{"compound": "TiVO4", "space_group": "Cmmm", "system": "(100) surface, 12.9 Å film", "method": "DFT-PBEsol", "DOS within ~0.2 eV of EF [states/eV per atom]": 0.294, "spin polarization near EF [%]": 95.34, "largest local magnetic moment (spin contribution) [μ_B]": 0.687}
{"compound": "Ni3Sn-type lanthanum trialuminide", "method": "DFT-PBEsol", "remark": "doubtful", "DOS within ~0.2 eV of EF [states/eV per atom]": 0.319}
{"compound": "AlCu", "space_group": "R-3m", "method": "DFT-PBE", "DOS within ~0.2 eV of EF [states/eV per atom]": 0.307, "average Fermi velocity [10⁵ m/s]": 9.676}
{"compound": "(001)-oriented B1 cadmium(II) selenide surface", "system": "film 17.2 angstroms in thickness", "method": "DFT-PBEsol", "remark": "doubtful", "DOS within ~0.2 eV of EF [states/eV per atom]": 0.211}
{"compound": "Mo3CrN4", "space_group": "P-6m2", "system": "(11-20) surface, 7.0 Å film", "method": "DFT-PBEsol", "remark": "doubtful", "DOS within ~0.2 eV of EF [states/eV per atom]": 0.591}
{"compound": "(11-20)-oriented AgCo surface", "space_group": "P-6m2", "system": "film 7.9 angstroms in thickness", "method": "DFT (LDA)", "DOS within ~0.2 eV of EF [states/eV per atom]": 1.057, "spin polarization near EF [%]": -65.28, "largest local magnetic moment (spin contribution) [μ_B]": 1.641}
{"compound": "S4SnV", "space_group": "P2/m", "system": "2D slab, 2 monolayers", "method": "PBE+D3(BJ)", "DOS within ~0.2 eV of EF [states/eV per atom]": 0.373, "spin polarization near EF [%]": 67.96, "largest local magnetic moment (spin contribution) [μ_B]": 0.697}
{"compound": "Ni2Cu3", "space_group": "C2/m", "system": "(001) surface, 5.3 Å film", "method": "PW91", "DOS within ~0.2 eV of EF [states/eV per atom]": 1.055, "spin polarization near EF [%]": -55.90, "largest local magnetic moment (spin contribution) [μ_B]": 0.382}
{"compound": "(001)-oriented Cu2Ti surface", "space_group": "Cmcm", "system": "film 10.9 angstroms in thickness", "method": "DFT (r2SCAN)", "DOS within ~0.2 eV of EF [states/eV per atom]": 0.628}
{"compound": "Ca2SnGe", "system": "(010) film, about 9 Å thick (on the ordered crystal's own axes)", "method": "DFT (r2SCAN)", "DOS within ~0.2 eV of EF [states/eV per atom]": 0.572}
{"compound": "NbOSe", "space_group": "P63mc", "method": "PBE+D3(BJ)", "DOS within ~0.2 eV of EF [states/eV per atom]": 1.227}
{"compound": "(001)-oriented B1 cadmium monoxide surface", "system": "film 9.4 angstroms in thickness", "method": "DFT-PBEsol", "DOS within ~0.2 eV of EF [states/eV per atom]": 0.064}